DFT results

r2SCAN+rVV10 run on MoVS2Se2 (P-6m2), neutral Mo_Se, 24-site supercell (remark: doubtful: the result may have an error that comes from the set-up or the analysis) finished: mean outward shift of the defect site's first shell of neighbours = -0.165 Å
HSE06+D3(BJ) run on BiSbSeTe2 (Cm), sheet, 2 layers (remark: doubtful) finished: electron affinity = 4.4 eV
HSE run on Ba2Au3Ge (Pmm2), Pd_Au (next to 3 Au), 16.7% Pd substitution finished: density of states within about 0.4 eV of the Fermi level = 0.400 states/eV per atom
SevenNet-0 (machine-learned potential) run on AlIn2GaP3Sb (Pm) finished: longitudinal speed of sound in a polycrystal = 4.387 km/s, transverse speed of sound in a polycrystal = 2.243 km/s, elastic Debye temperature = 253.6 K